Calculations on SnHfSr2O6 (#123) (6 GPa) with PBEsol yield a cell volume per atom of 13.2 Å³ per atom.